Calculated properties

* ZnTiAs2S8 in C2: MACE-MPA-0+D3(BJ) (machine-learned potential) V/N 21.8 Å3/atom
* Ge₃Si₅ in P3m1, Ga-for-Ge substitution (site 3 of 3), site fraction 1/12: GFN1-xTB (tight binding) calculated HOMO-LUMO energy gap ΔEHL 0.000 eV
* Hf2TiS3Se3 in P3m1, Bi substituting for S (site 3 of 3), 1 in 12: PBEsol (remark: doubtful: the moment doesn't fit the electron count, so bands are partly filled on this k-mesh) net μ_spin per cell 0.514 μB, largest local spin magnetic moment μ_spin 0.142 μB
* Mg₂SSe in R3m, Sb-for-Mg substitution (next to 3 S and 1 Se), site fraction 1/14: PBEsol+D3(BJ) net μ_spin per cell 1 μB, largest local spin magnetic moment μ_spin 0.525 μB
* Pd₄Se (001) in P4̄2₁c, t_film = 5.6 Å: PBEsol surface energy σ 1.26 J/m^2
* hollandite-type Ir₄KO₈ in I4/m, F-for-O substitution (site 2 of 2), dopant: F, 12.5%: PBE lattice constant a 10.11 Å, lattice constant c 3.197 Å, doped-site bond distance d_avg, averaged over the 3 nearest neighbours 2.293 Å, relative change in volume per atom -0.007 %
* MgZn4O5 in R3m: SevenNet-l3i5 (machine-learned potential) Hill-averaged shear modulus GH 40.63 GPa, isotropic Young's modulus in the Voigt–Reuss–Hill (VRH) scheme 110.4 GPa, elastic stiffness constant C11 203.0 GPa, elastic stiffness constant C12 101.7 GPa, elastic stiffness constant C13 85.53 GPa, elastic stiffness constant C33 217.6 GPa
* W₂ThLaB₈ in Amm2: PET-MAD-S 1.6 (machine-learned potential) incompressibility 201 GPa
* wurtzite MgSe in P63mc, (11-20) surface, 4.2 Å film: PBEsol ionisation energy 6.43 eV
* LiCsCl₂ in P4/nmm: PBEsol highest zone-center phonon frequency of the computed cell 385.1 cm⁻¹
* Rh₂LiSi₂ in P4/mbm, neutral Rh monovacancy, supercell size: 30 atoms, reference: pure elements: LDA (remark: doubtful: it includes the strain energy of another functional's geometry) formation energy 2.61 eV
* LiSi₂N₃ (110) in Cmc2₁, t_film = 4.6 Å: MACE-MPA-0 (machine-learned potential) surface energy σ 1.69 J/m^2
* NbCuCs₂Se₄ (100) in Fddd, t_film = 7.2 Å: PBE (remark: doubtful: it includes the strain energy of another functional's geometry) surface energy σ 0.76 J/m^2
* AuCuSn2 in P-3m1, (10-10) surface, 14.7 Å film: PBEsol vacuum work function 4.33 eV
* Mg3CdF8 in Cmcm: HSE06 calculated widest DOS gap near the Fermi level EF 7.464 eV, calculated HOMO-LUMO energy gap ΔEHL 7.464 eV
* InGaSeTe in R3m: PET-OMAD-S+D3(BJ) (machine-learned potential) enthalpy of formation -0.29 eV per atom